Computed values

ordered Hf0.2Ti0.8In (space group P4/mmm, No. 123) was studied in r2SCAN, where its average QTAIM atomic volume of Hf equals 18.1 Å3, its average QTAIM atomic volume of Ti equals 14.1 Å3 and its average QTAIM atomic volume of In equals 24.5 Å3. Within r2SCAN, YUS3 (space group Pnma, No. 62) is found to have a computed band gap Eg of 0.00 eV. Within r2SCAN, Na2TiSe3 (space group C2/m) is found to have an average QTAIM atomic volume of Na of 9.4 Å3, an average QTAIM atomic volume of Ti of 9.9 Å3 and an average QTAIM atomic volume of Se of 35.4 Å3. PdAuGa2 (space group P21/m, No. 11) was studied in r2SCAN, where its average net Bader charge per Pd atom equals -0.43 e, its average net Bader charge per Au atom equals -0.63 e and its average net Bader charge per Ga atom equals 0.53 e. Within HSE06, RaU(PO4)2 (space group C2/c) is found to have a computed band gap Eg of 3.36 eV. Within r2SCAN, Ni2RhGa (space group I-4m2, No. 119) is found to have a magnetisation μ0M of 0.38 T and a P(EF) of -53 %. cubic CsClO4 (space group F-43m, No. 216) was studied in r²SCAN+SOC, where its spin splitting ΔEVB equals 0.00 meV and its conduction-electron spin splitting equals 0.00 meV. Na3MgMn2O6 (space group P1, No. 1) was studied in r²SCAN+U, where its computed Eg (direct) equals 1.28 eV. Within r2SCAN, ordered TaW0.25Mo0.75 (space group Pmmm, No. 47) is found to have a C44 of 107 GPa, a C55 of 62.2 GPa and a C66 of 61.5 GPa. Within r2SCAN, Zr2RhIrBi2 (space group Pm) is found to have a me* (DOS) of 0.24 m_0, a conduction band effective density of states Nc at room temperature of 3e+18 cm⁻³, a spacing of the two lowest CBs of 0.30 eV, an effective hole mass of 0.56 m_0, an effective hole mass for density of states calculations of 1.7 m_0 and a VB effective density of states at room temperature of 5.4e+19 cm⁻³. Within r2SCAN, NaLi2Ru6O12 (space group P-6) is found to have a formation energy of -1.30 eV/atom. Within r²SCAN+rVV10, BaSc2P2 (space group I4/mmm) is found to have an average QTAIM atomic volume of Ba of 29.2 Å3, an average QTAIM atomic volume of Sc of 12.7 Å3 and an average QTAIM atomic volume of P of 35.4 Å3.